Pr$_4$O$_3$I$_4$ in Pmm2, No. 25 / r²SCAN+rVV10 / in-plane m$_e$*: 0.84 mₑ / m*$_{DOS}$ (electrons): 0.89 mₑ / conduction-band effective DOS at room temperature: 2.1e+19 cm^-3 / energy separation between the two lowest conduction bands: 0.80 eV / hole mass: 8.0 mₑ / in-plane hole mass: 5.9 mₑ